ZrSiO4 [I41/amd], Ag on Si's site by HSE06 (remark: less sure for a partly filled d or f shell; the host's gap may be too narrow) → (2-/3-) thermodynamic transition level above the valence band edge 4.00 eV, (2-/3-) thermodynamic transition level below the conduction band edge 2.46 eV